Computed values

Q: What does HSE06 on r2SCAN geometries give for an extra Co atom in amorphous SiO2 with one OH group to six Si (charge -1, Fermi level at mid-gap, mean over cells' lowest sites) (remark: not checked against measurements; the glass is a bond-switching model)?
A: The solution energy referenced to the isolated Co atom is 0.34 eV.

Q: What does rev-vdW-DF2 give for the reaction Cu(hfac)(cod)* → Cu(CF3C(O)CC(CF3)O)(cod)* + H* on Al-terminated θ-CuAl2(001) precovered with 13.7 H per nm² (1.83 nm² cell, cod: 1,5-cyclooctadiene, hfac: hexafluoroacetylacetonate) (remark: this method missed its lab check on clean surfaces' barriers; the surface itself rearranges; the layer rearranges into a higher form than its reference, and a lower one may exist; may include a further rebuilding of the surface; the clean surface was searched harder than the layer; it binds differently on the clean surface)?
A: The ΔΔE_TS (covered − clean, each vs. gas phase) is 1.02 eV.

Task: estimate the r2SCAN+rVV10 result for one S atom on free-standing monolayer h-BN with a 21.8° tilt boundary of pentagons and heptagons, with B-B bonds (the relaxed defect's two sides differ, and one is called the upper) (remark: bonds of the sheet break open; a lower site may be missing; the atom probably desorbs more easily than it passes).
Answer: zero-point correction to the barrier to pass through the sheet from where it lands (from above) 0.00 eV

Q: What does r²SCAN give for an ordered alloy formed by replacing 1 out of every 16 Cu atoms with Ag in copper (Cu) (Fm-3m) (neutral Cu15Ag cell of space group Im-3m, uniaxial tension along [110], other stress components relaxed)?
A: The stored elastic energy at 1% elongation is 0.5 meV/atom, the stored elastic energy at 2.5% elongation is 2.9 meV/atom, the stored elastic energy at 5% elongation is 9.6 meV/atom, the stored elastic energy at 6.2% elongation is 13.6 meV/atom, the stored elastic energy at 7.5% elongation is 17.7 meV/atom and the stored elastic energy at 8.1% elongation is 19.8 meV/atom.

Q: What does r2SCAN+rVV10 give for the clean Au(100) surface after uptake of 0.7 F atoms/nm² (surface area of 1.34 nm² per cell)?
A: The mean Bader charge of added F bonded to 2 Au is -0.65 e and the mean F-Au bond length for added F bonded to 2 Au is 2.201 Å.

Task: estimate the PBEsol on HSE06 geometries result for a complex of a carbon monovacancy and a vanadium atom occupying a silicon lattice site in 4H-silicon carbide (4H polytype, charge 0, spin 1/2, on the hexagonal site of C and the hexagonal site of Si, about Cs symmetry, nucleus: V with 3 C at 2.05 Å, part of the defect and with the most spin).
Answer: net spin within the atom's Voronoi cell 0.838 electrons

Task: estimate the binary-encounter-Bethe (BEB) theory on G0W0 levels//ωB97X-D3(BJ) result for gaseous SiF(SH) (name: fluoro(sulfanyl)silicon) (remark: not checked against measurements).
Answer: peak position of the electron-impact ionization cross section 69 eV

Task: estimate the r²SCAN result for a Ga atom (with a share of the trapped electrons; neighbours O at 1.91, 1.91 and 1.93 Å; nearest metal Zn at 2.42 Å; 1.98 Å from the defect) at an O vacancy holding one H (charge -1; as H on metal; the missing O was bonded to 1 In, 1 Ga and 2 Zn; nearest metals Ga at 2.0 Å, Zn at 2.1 Å, Zn at 2.1 Å, In at 2.5 Å and Ga at 3.3 Å) in amorphous In-Ga-Zn-O (In:Ga:Zn = 3:1:2) (remark: such values missed their lab check; a learned potential made the glass; it may ionize in a larger cell; metals trap two of the electrons, and in HSE06 such forms are almost never as stable as charge +1; the sign means little, as η is near 1).
Answer: ⁷¹Ga quadrupolar coupling constant C_Q -16.4 MHz and electric field gradient asymmetry parameter 0.95

Q: What does HSE give for interstitial palladium in hafnium orthosilicate (HfSiO4) (I41/amd) (Δμ_i = 0 for all elements, relative to the elemental phases) (remark: a lower state may be missing; a hybrid suits this metal reservoir poorly; not checked against measurements)?
A: The formation energy E_f of the defect with charge 0 for a Fermi level at the top of the valence band is 5.35 eV, the formation energy E_f of the defect with charge -2 for a Fermi level at the top of the valence band is 16.71 eV and the formation energy E_f of the defect with charge -4 for a Fermi level at the top of the valence band is 30.30 eV.

Q: What does r²SCAN give for a Zn atom (bonded to 4 O at 1.91 to 2.01 Å) in a-In-Zn-O (cation ratio In:Zn = 1:3) (sample 6, generated by quenching, no defect introduced) (remark: such values missed their lab check; a learned potential made the glass)?
A: The ⁶⁷Zn NMR quadrupolar coupling parameter C_Q is -19.0 MHz and the electric field gradient asymmetry parameter is 0.25.

Q: What does rev-vdW-DF2//r2SCAN+rVV10 give for the reaction HBr(g) → Br(surface) + 1/2 H2(g) on Br/Si(111), coverage 10.4 Br nm⁻², adsorbed on the clean 2×2 adatom/rest-atom reconstruction (surface area of 1.53 nm² per cell) (remark: r2SCAN+rVV10 missed its lab check on metals; a rebuilt layer, which a real surface needn't reach)?
A: The mean differential reaction energy over the range from zero to this coverage is -1.42 eV.

Task: estimate the HSE result for a complex of interstitial hydrogen and a titanium atom occupying an aluminum lattice site in aluminum nitride (AlN) (charge -2, spin 1, about Cs symmetry, nucleus: N with 3 Al at 1.81 to 1.84 Å and 1 Ti at 2.19 Å, 2.19 Å from the atom with the most spin).
Answer: smallest-magnitude principal value of the ¹⁴N hyperfine tensor -1.67 MHz, ¹⁴N A-tensor eigenvalue of intermediate magnitude -1.77 MHz, ¹⁴N hyperfine A-tensor eigenvalue with the largest absolute value -3.17 MHz and core contribution to A_iso(¹⁴N) -0.22 MHz

Q: What does r²SCAN give for an O vacancy near the Al2O3/4H-SiC(0001) interface (0.5 Å into the amorphous Al2O3 from interface 2, the C face, (000-1), of 4H-SiC against Al2O3, total charge +1, reaction: H in the O vacancy → the vacancy + H on a nearby anion) (remark: one path at one site in one model; the reactants have a lower arrangement; the products have a lower arrangement; only H's modes are counted; not checked against measurements)?
A: The zero-point energy of the transition state minus that of the reactant state, with hydrogen is -0.118 eV, the ZPE correction to the forward barrier (D) is -0.083 eV, the ΔE_ZPE,rev (H) is -0.168 eV, the zero-point vibrational energy correction to the reverse activation barrier, deuterium isotope is -0.119 eV, the zero-point energy of the products minus that of the reactants, with hydrogen is 0.050 eV and the ZPE correction to the reaction energy (D) is 0.036 eV.

Q: What does RPBE//rev-vdW-DF2 give for the reaction Ni(dmap)2* → Ni(CH3N(CH3)CHCH(CH3)O)(dmap)* + H* on Ni/Si-terminated NiSi(111) precovered with 2.6 N(CH3)2 per nm² (1.54 nm² cell, dmap: 1-dimethylamino-2-propoxide) (remark: the layer rearranges into a higher form than its reference, and a lower one may exist; the reactant is unbound in this method, so this means little)?
A: The E_a from the adsorbed reactant is 2.46 eV.

Q: What does r2SCAN on HSE06 geometries give for Zr on Al's site next to interstitial H in alpha-Al2O3 (R-3c) (charge -2, spin 1, about C3 symmetry, nucleus: Zr with 1 H at 1.78 Å and 6 O at 2.15 to 2.26 Å, part of the defect and with the most spin) (remark: hardly checked against measurements for such a metal; much of the isotropic part may be the PAW potential's error; the isotropic part is numerically unsure by about 3 MHz; the orbital term is left out, and may be large; the isotropic part lacks core polarization; in a test radical the isotropic part was over 25% off the all-electron value)?
A: The a_iso(⁹¹Zr) is 122 MHz.

Task: estimate the RPBE//rev-vdW-DF2 result for the reaction Co(tmeda)* → Co* + tmeda* on Co/Si-terminated CoSi2(110) (tmeda: tetramethylethylenediamine) (remark: this method puts whole depositions too far uphill).
Answer: ΔE of reaction with adsorbates at infinite separation -0.69 eV

Task: estimate the BEEF-vdW on rescaled rev-vdW-DF2 geometries result for In in place of one Mo atom 0.7 Å below the Mo(111) surface (remark: the same calculation in rev-vdW-DF2 missed its lab check on pure metals).
Answer: substitution energy of In for Mo (In referenced to gas-phase InH3 minus 3/2 H2, Mo to solid Mo) -2.05 eV and impurity segregation energy, E(this site) − E(same site type 5.2 Å deep) -1.55 eV

Q: What does HSE give for H interstitial close to the Ge(001)/Al2O3 interface (1.8 Å into the amorphous Al2O3 from interface 1, the upper (001) face of Ge against Al2O3, bonded to 1 O at charge +1, bonded to 1 O at charge -1) (remark: one site in one model)?
A: The net spin magnetic moment in charge state +1 is 0.00 Bohr magnetons, the distance from the H atom to its nearest bonded neighbor, O, in the +1 charge state is 0.983 Å and the intrinsic atomic orbital (IAO) partial charge of H in charge state +1 is 0.38 e.

Task: estimate the rev-vdW-DF2 result for the reaction HCOOH* → COOH* + H* on Rh(211) precovered with 2.8 CH2CHCH2 per nm² (1.07 nm² cell) (remark: this method missed its lab check on clean surfaces' barriers; the layer rearranges into a higher form than its reference, and a lower one may exist).
Answer: E_a from the adsorbed reactant 0.28 eV, reverse E_a relative to isolated adsorbed products 0.93 eV and ΔΔE_TS (covered − clean, each vs. gas phase) 0.54 eV

Q: What does GGA-PBEsol give for substitutional Rh on the Ir site at the 1/2⟨110⟩ edge dislocation in iridium (Ir) (Fm-3m) (1/2⟨110⟩(111) slip system, dislocation line along ⟨112⟩, one defect every 9.4 Å along the dislocation)?
A: The nearest-neighbor distance of Rh in the bulk is 2.71 Å and the Löwdin atomic charge on Rh (bulk) is 0.14 e.

Task: estimate the HSE result for paired Co_W and O_Se substitutionals at adjacent sites in free-standing monolayer 2H-WSe2 (remark: such values missed their lab check).
Answer: E(-1/-2) - E_VBM 2.09 eV, E_CBM - E(-1/-2) -0.02 eV and (-1/-2) charge transition level relative to the vacuum level -3.38 eV

Task: estimate the rev-vdW-DF2 result for SiH2Cl adsorbed on Si-terminated MnP-type RhSi(011) (axes b < a < c) precovered with 4.4 PF3 per nm² (in-plane cell area 1.58 nm²).
Answer: Bader charge on the adsorbate (net) 0.11 e, ΔWF on adsorption -0.08 eV and maximum harmonic vibrational wavenumber of the adsorbate 2211 cm⁻¹

Q: What does r²SCAN give for terbium-doped tetragonal Hf0.5Zr0.5O2 (space group P42/nmc) with Tb on 6.25% of its cation sites and compensating vacancies on 1.56% of its O sites (cell and ions relaxed to zero stress, single Hf15Zr15Tb2O63 SQS cell) (remark: the same calculation in r2SCAN+rVV10 missed its lab check; functionals disagree widely)?
A: The direction-averaged clamped-strain static permittivity is 62.1, the smallest principal component of the clamped static dielectric tensor is 20.8, the intermediate principal static dielectric constant (strain-clamped) is 70.5 and the largest principal static relative permittivity ε^S is 95.0.

Q: What does r2SCAN ΔSCF on r2SCAN+rVV10 geometries give for an Ir atom (in a molecule with no bond to the surface; bonded to 9 C) of intact adsorbed (1,3-cyclohexadiene)(methylcyclopentadienyl)iridium on low-cristobalite SiO2 (101) facet terminated by single silanols at 4.9/nm² (adsorbate coverage of 0.61 per nm²) (remark: its lab check passed, but had no case like this; its calibration, in a metal, may not carry over; less sure for a transition metal in a compound)?
A: The Ir 4f7/2 BE (vs. E_vac of the adsorbate-free surface, one-point calibration to experiment) is 66.78 eV.

Q: What does r2SCAN+rVV10 give for a short-circuited RuAl(110)/Hf0.5Zr0.5O2(001)/RuAl(110) capacitor with a ferroelectric Pca2_1 film (8 cation planes thick, ordered alloy, CsCl-type RuAl strained to fit the film, abrupt single-domain model, polarization counted from cubic fluorite, with 1/2 O removed for each outermost cation at its top interface, polarized away from the top interface, at the interface that the polarization points away from) (remark: not checked against measurements)?
A: The surface density of contacts between the film's Zr and the electrode's Al is 6.3 per nm², the length of the shortest contact between zirconium in the film and aluminum in the electrode is 2.87 Å, the mean contact distance between the film's zirconium and the electrode's aluminum atoms is 3.22 Å, the surface density of contacts between the film's Hf and the electrode's Al is 5.0 per nm², the length of the shortest contact between hafnium in the film and aluminum in the electrode is 3.07 Å and the mean contact distance between the film's hafnium and the electrode's aluminum atoms is 3.25 Å.

Task: estimate the TASK on r2SCAN geometries result for N-doped InSb (F-43m, 4.5×10²⁰ cm⁻³, 3.12% of Sb sites substituted) (neutral dopants in a periodic supercell, lattice constants fixed at the undoped r2SCAN+rVV10 values, without SOC) (remark: the same calculation in HSE06 missed its lab check; the doped cell's gap is inverted; the doped cell is a semimetal).
Answer: theoretical change in the gap between the host-like VBM and CBM on doping -0.540 eV

Task: estimate the RPBE//r2SCAN+rVV10 result for HF-loaded (2.0 per nm²) GaN(10-10) with one F bound to each top Ga and one H bound to each top N (surface area of 0.99 nm² per cell).
Answer: change in vacuum level on surface modification, aligned to the potential in the slab interior 0.14 eV

Q: What does PBE0-D3(BJ)/SMD//B3LYP-D4 give for the aqueous cleavage of the Si-O bond of Si(C(CH3)3)(OH)2-OSiH3 (a cluster model of a low-k film or a silane's monolayer) by water (helped by H3PO4) (1 M etchant, 3 more waters treated explicitly, associative channel) (remark: this method missed its lab check; in ωB97M-V/SMD it lies below a neighboring minimum, so is no barrier from that side; a structure keeps a stray imaginary mode)?
A: The ΔG(TS2, Si–O cleavage + H transfer) vs. separated reactants at 25 °C is 110.8 kJ mol⁻¹.

Task: estimate the r²SCAN result for a bismuth atom occupying a barium lattice site in tetragonal perovskite barium titanium oxide (remark: the perfect host is probably unstable at 0 K).
Answer: nearest-neighbour distance d_NN of Bi (neighbour: O), charge +1 2.26 Å and Bi dopant offset from the lattice site at q = +1 0.57 Å

Q: What does r²SCAN give for an O atom (bonded to 4 In; 3.10 Å from the defect) at an O vacancy holding one H (charge -1; as H on metal; the missing O was bonded to 3 In; nearest metals In at 2.1 Å, In at 2.2 Å, In at 2.3 Å, Zn at 3.1 Å and Zn at 3.2 Å) in a-In-Zn-O (cation ratio In:Zn = 1:1) (remark: not checked against measurements; a learned potential made the glass; it may ionize in a larger cell; metals trap two of the electrons, and in HSE06 such forms are almost never as stable as charge +1; without the cell's charged background, about 0.2 eV higher per unit of positive charge; with the core hole its sign may differ)?
A: The initial-state chemical shift of the O 1s binding energy from its mean in the defect-free film is 0.02 eV and the O 1s binding energy shift without final-state effects, relative to the same atom in the absence of the defect is 0.04 eV.

Task: estimate the r²SCAN result for Al on Ga's site next to a vacancy of Ga in InGaZnO4 (P2/m) (with its cations ordered, net spin 0 μB at charge -1 and 1 μB at charge -2, in a metastable form at charge -1) (remark: one charge is never the lowest (negative U); a lower electronic state was found; less sure for a partly filled level; this method missed its lab check).
Answer: E(-1/-2) - E_VBM 0.42 eV and E_CBM - E(-1/-2) 1.37 eV

Task: estimate the HSE06 on r2SCAN geometries result for an O atom (bonded to 2 In and 2 Zn at 1.97 to 2.28 Å) in a-In-Zn-O (cation ratio In:Zn = 1:2) (sample 3, generated by quenching, no defect introduced) (remark: such values missed their lab check; a learned potential made the glass).
Answer: electric quadrupole coupling constant C_Q of the O-17 nucleus 2.75 MHz